crystal & case & theory & remark & result \\
\hline
clean W(110) & reaction [CH2O]* + HfCp(NMe2)3 → NMe2* + [CH2O]Hf(C5H5)(NMe2)2* (HfCp(NMe2)3 = (cyclopentadienyl)tris(dimethylamido)hafnium) at a full inhibitor layer of trimethoxy(propyl)silane (bound by Si(nPr)(OMe)3 → SiC5H13O2* + CH2O* + ½ H2; 2.0 per nm²), A = 1.48 nm² per cell & r²SCAN+rVV10 & not checked against measurements; from a constrained structure, not a true saddle & transition-state energy referenced to the reactants at infinite separation 2.10 eV; E$_a$ from the adsorbed state 3.02 eV \\
amorphous HfO$_2$ with 6.7 OH per 100 Å² of surface & reaction O-H* + Hf(NMe2)4 → O-Hf(NMe2)3* + HNMe2 (Hf(NMe2)4 = tetrakis(dimethylamido)hafnium) at a full inhibitor layer of 2,2,6,6-tetramethyl-3,5-heptanedione (enol) (bound by Hthd + OH* → C11H19O2* + H2O; 1.7 per nm²), A = 1.19 nm² per cell & HSE06-D3(BJ)//r²SCAN+rVV10 & not checked against measurements; a surface atom is drawn up, over an unknown barrier; an unconfirmed saddle; one patch of a glass that a learned potential made & transition-state energy referenced to the reactants at infinite separation 1.20 eV; E$_a$ from the adsorbed state 1.90 eV; shift of the transition-state energy by the inhibitor, inhibited less uninhibited surface, each at its best site 3.26 eV \\
amorphous SiO$_2$ with 4.1 OH per 100 Å² of surface & reaction [C7H17NO2Si]H* + Ru(EtCp)2 → [C7H17NO2Si]Ru(EtCp)* + EtCpH (Ru(EtCp)2 = bis(ethylcyclopentadienyl)ruthenium) at a full inhibitor layer of (3-aminopropyl)triethoxysilane (bound by APTES + H* → SiC7H18NO2* + C2H6O; 1.4 per nm²), A = 1.45 nm² per cell & optB88-vdW//r²SCAN+rVV10 & not checked against measurements; an unconfirmed saddle; one patch of a glass that a learned potential made; the slab has a lower form & transition-state energy referenced to the reactants at infinite separation 1.28 eV; E$_a$ from the adsorbed state 2.41 eV \\
clean Mo(110) & reaction Hf(NMe2)4 → C8H23HfN4* + H* (by C-H scission; Hf(NMe2)4 = tetrakis(dimethylamido)hafnium) at a full inhibitor layer of aniline (bound by aniline → C6H6N* + ½ H2; 2.6 per nm²), less one molecule per cell,, A = 1.54 nm² per cell & rev-vdW-DF2//r²SCAN+rVV10 & not checked against measurements & transition-state energy referenced to the reactants at infinite separation -0.39 eV; E$_a$ from the adsorbed state 0.48 eV; shift of the transition-state energy by the inhibitor, inhibited less uninhibited surface, each at its best site 2.43 eV; energy of the adsorbed products relative to the separated reactants -1.51 eV \\
a-Si$_3$N$_4$ surface bearing 4.3 NH$_2$ groups and 4.3 NH groups per nm² & reaction N-H* + HfCpCl3 → N-Hf(C5H5)Cl2* + HCl (HfCpCl3 = trichloro(cyclopentadienyl)hafnium) at a full inhibitor layer of acetic acid (bound by AcOH + NH2* → C2H3O2* + NH3; 4.3 per nm²), A = 1.16 nm² per cell & ωB97M-V//r²SCAN+rVV10 & not checked against measurements; its edge-sharing tetrahedra may be unusually reactive; one patch of a glass that a learned potential made; the slab has a lower form & transition-state energy referenced to the reactants at infinite separation 0.63 eV; E$_a$ from the adsorbed state 1.90 eV; shift of the transition-state energy by the inhibitor, inhibited less uninhibited surface, each at its best site 1.35 eV; reaction energy to the fully separated products, referenced to the separated reactants 0.19 eV \\
clean TiN(100) & reaction Ru(tmm)(CO)3 → Ru(tmm)(CO)2* + CO* (Ru(tmm)(CO)3 = tricarbonyl(trimethylenemethane)ruthenium) at a full inhibitor layer of HCOOH (bound by HCOOH → CHO2* + ½ H2; 5.6 per nm²), less one molecule per cell,, A = 1.78 nm² per cell & rev-vdW-DF2//r²SCAN+rVV10 & not checked against measurements; from a constrained structure, not a true saddle; its electronic state is in doubt; the top may be a constrained point on the way into the layer & transition-state energy referenced to the reactants at infinite separation 0.68 eV; E$_a$ from the adsorbed state 1.51 eV; shift of the transition-state energy by the inhibitor, inhibited less uninhibited surface, each at its best site 0.97 eV \\
bare Cu(111) & reaction Ru(EtCp)2 → C14H17Ru* + H* (by C-H scission; Ru(EtCp)2 = bis(ethylcyclopentadienyl)ruthenium) at a full inhibitor layer of acetic acid (bound by AcOH → C2H3O2* + ½ H2; 6.7 per nm²), less one molecule per cell,, 1.48 nm² cell & rev-vdW-DF2//r²SCAN+rVV10 & not checked against measurements; an unconfirmed saddle; the inhibitors move aside, over an unknown barrier & transition-state energy referenced to the reactants at infinite separation 1.32 eV; E$_a$ from the adsorbed state 1.91 eV; shift of the transition-state energy by the inhibitor, inhibited less uninhibited surface, each at its best site 0.98 eV \\
amorphous Al$_2$O$_3$ with 7.2 OH per 100 Å² of surface & reaction O-H* + MoOF4 → O-MoOF3* + HF at a full inhibitor layer of acetic acid (bound by AcOH + OH* → C2H3O2* + H2O; 5.4 per nm²), less one molecule per cell,, A = 1.11 nm² per cell & rev-vdW-DF2//r²SCAN+rVV10 & not checked against measurements; one patch of a glass that a learned potential made; the reference layer relaxed to a lower form; the slab has a lower form & transition-state energy referenced to the reactants at infinite separation 0.83 eV; E$_a$ from the adsorbed state 1.69 eV; shift of the transition-state energy by the inhibitor, inhibited less uninhibited surface, each at its best site 1.87 eV; energy of the adsorbed products relative to the separated reactants 0.42 eV; reaction energy to the fully separated products, referenced to the separated reactants 0.07 eV \\
Si-rich hydrogenated amorphous silicon nitride (a-SiN:H, 13 at.% H, Si$_{52}$N$_{56}$H$_{16}$ supercell) & reaction Si-H + HF → Si-F + H2 of one molecule with one Si-H bond, a single 1.47 Å bond taken as typical, Si under attack has 1 Si–H and 3 Si–N bonds, leaving H is bonded to 1 Si & PBE0-D3(BJ) on r²SCAN+rVV10 geometries & barely checked against measurements; the glass is a bond-switching model; probably about 0.2 eV too low, to judge by coupled cluster on molecules & transition-state energy relative to the gas-phase molecule and pristine glass 1.25 eV; energy barrier relative to the most stable pre-reaction complex at the bond 0.98 eV \\
clean Ru(0001) & reaction RuCpEt(CO)2 → C9H9O2Ru* + H* (by C-H scission; RuCpEt(CO)2 = dicarbonyl(cyclopentadienyl)(ethyl)ruthenium) at a full inhibitor layer of butanethiol (bound by BuSH → C4H9S* + ½ H2; 5.7 per nm²), A = 1.57 nm² per cell & rev-vdW-DF2//r²SCAN+rVV10 & not checked against measurements; from a constrained structure, not a true saddle; the inhibitors move aside, over an unknown barrier & transition-state energy referenced to the reactants at infinite separation 5.23 eV; E$_a$ from the adsorbed state 5.52 eV; shift of the transition-state energy by the inhibitor, inhibited less uninhibited surface, each at its best site 7.75 eV \\
amorphous TiO$_2$ with 4.1 OH per 100 Å² of surface & reaction O-H* + Ru(EtCp)2 → O-Ru(EtCp)* + EtCpH (Ru(EtCp)2 = bis(ethylcyclopentadienyl)ruthenium) at a full inhibitor layer of pyridine (bound by pyridine + H* → C5H6N*; 1.4 per nm²), A = 1.46 nm² per cell & rev-vdW-DF2//r²SCAN+rVV10 & not checked against measurements; one patch of a glass that a learned potential made; the reference layer relaxed to a lower form & transition-state energy referenced to the reactants at infinite separation 1.46 eV; E$_a$ from the adsorbed state 2.29 eV; shift of the transition-state energy by the inhibitor, inhibited less uninhibited surface, each at its best site 1.01 eV; energy of the adsorbed products relative to the separated reactants 0.70 eV; reaction energy to the fully separated products, referenced to the separated reactants 1.58 eV \\
amorphous SiOCN with 11 at.% H (Si$_{40}$O$_{40}$N$_{18}$C$_{10}$H$_{14}$ model) & reaction Si-N + NH3 → Si-NH2 + H-N of one molecule with one Si-N bond, one representative scissile bond of 1.77 Å making angles of 119° and 122° at N, first shells: 1 O and 3 N around the attacked Si, 3 Si around the leaving N & PBE0-D3(BJ) on r²SCAN+rVV10 geometries & barely checked against measurements; the glass is a bond-switching model; probably about 0.2 eV too low, to judge by coupled cluster on molecules; the highest of 2 saddles & transition-state energy relative to the gas-phase molecule and pristine glass 2.56 eV; energy barrier relative to the most stable pre-reaction complex at the bond 3.09 eV \\